At the r²SCAN level, Li2NaTa3O9 (space group P-3m1) shows a mass density of 6.533 g/cm³, a mean nearest-neighbour distance of 2.038 angstrom, a cell parameter a of 5.541 angstrom, a lattice parameter c of 6.919 angstrom and an average Li-site bond length (12 nearest neighbors) of 2.750 angstrom.

According to r²SCAN, orthorhombic Ga₃SbN₂ (space group Cmc2₁) has a mass density of 6.356 g/cm³, a mean nearest-neighbour distance of 2.098 angstrom, a cell parameter a of 10.75 angstrom, a lattice constant b of 6.090 angstrom, a lattice parameter c of 5.732 angstrom and an average nearest-neighbor distance around N (CN = 4) of 2.011 angstrom.

According to r²SCAN, orthorhombic Ca₂CdSbBi (space group Cmc2₁) has a mass density of 5.695 g/cm³, a mean nearest-neighbour distance of 3.031 angstrom, a cell parameter a of 4.677 angstrom, a lattice constant b of 17.77 angstrom, a lattice parameter c of 7.344 angstrom and an average Cd-site bond length (4 nearest neighbors) of 2.933 angstrom.

According to r²SCAN, BeZnSnSiAs4 (space group I-4) has a mass density of 4.923 g/cm³, a mean nearest-neighbour distance of 2.369 angstrom, a cell parameter a of 5.582 angstrom, a lattice parameter c of 11.28 angstrom and an average Sn-site bond length (4 nearest neighbors) of 2.593 angstrom.

According to r²SCAN, Ni2In (space group Fd-3m) has a mass density of 9.475 g/cm³, a mean nearest-neighbour distance of 2.572 angstrom, a cell parameter a of 6.879 angstrom and an average Ni-site bond length (6 nearest neighbors) of 2.432 angstrom.

According to r²SCAN, orthorhombic BaTaN₃ (space group Cmcm) has a mass density of 6.706 g/cm³, a mean nearest-neighbour distance of 1.886 angstrom, a cell parameter a of 4.397 angstrom, a lattice constant b of 13.50 angstrom, a lattice parameter c of 6.011 angstrom and an average nearest-neighbor distance around Ta (CN = 4) of 1.927 angstrom.

At the r²SCAN level, tetragonal TiZnAl₂ (space group I4/mmm) shows a mass density of 4.436 g/cm³, a mean nearest-neighbour distance of 2.708 angstrom, a cell parameter a of 3.830 angstrom, a lattice parameter c of 8.536 angstrom and an average Ti-site bond length (12 nearest neighbors) of 2.814 angstrom.

At the r²SCAN level, tetragonal WMo₅Pt₂ (space group P4̄m2) shows a mass density of 14.10 g/cm³, a mean nearest-neighbour distance of 2.562 angstrom, a cell parameter a of 4.978 angstrom, a lattice parameter c of 5.010 angstrom and an average W-site bond length (14 nearest neighbors) of 2.897 angstrom.